Calculated properties

| crystal | symmetry | functional | mixing enthalpy with respect to R3m CdS and R3m HgS [meV/atom] |
|---|---|---|---|
| Cd3HgS4 | Pm | MACE-MPA-0+D3(BJ) (machine-learned potential) | 0.593 |